Computed values

initially bare cubic TaN(100), then modified (N replaced by O: 5.2 per nm²), recoil ejection of N from the surface, kick along the outward normal to the N atom, which has 4 N-Ta bonds to the surface and lies 2.38 Å below the highest atom, 0.77 nm² cell at 0 K, one trajectory after a recoil of 11.41 eV / r2SCAN molecular dynamics / force pulling the N back (at 4.39 fs) 4.30 eV/Å / force pulling the N back (at 9.15 fs) 4.46 eV/Å / force pulling the N back (at 14.41 fs) 5.35 eV/Å / force pulling the N back (at 20.74 fs) 3.95 eV/Å / force pulling the N back (at 30.18 fs) 1.30 eV/Å / force pulling the N back (at 42.77 fs) 0.64 eV/Å
N/Cu(110) at a coverage of 2.8 atoms/nm², recoil ejection of N from the surface, kick along the outward normal to the N atom, which has 4 N-Cu bonds to the surface and lies 0.02 Å below the highest atom, 0.72 nm² cell at 0 K, one trajectory after a recoil of 5.247 eV / r2SCAN molecular dynamics / force pulling the N back (at 6.47 fs) 2.17 eV/Å / force pulling the N back (at 13.75 fs) 3.08 eV/Å / force pulling the N back (at 21.32 fs) 3.10 eV/Å / force pulling the N back (at 34.54 fs) 0.97 eV/Å / force pulling the N back (at 51.32 fs) 0.56 eV/Å / force pulling the N back (at 76.58 fs) 0.28 eV/Å